We ran HISS on an O vacancy holding one H in amorphous In-Si oxide (In:Si = 5:1) (remark: a learned potential made the glass; not checked against measurements) and found that its reaction energy per H for filling the vacancy with H from H2(g), standard deviation over sites (q = 0 empty, q = +1 filled, E_F at CBM) is 0.57 eV and its reaction energy per H for filling the vacancy with H from H2(g), standard deviation over sites (q = +2 empty, q = +1 filled, E_F at CBM) is 0.62 eV.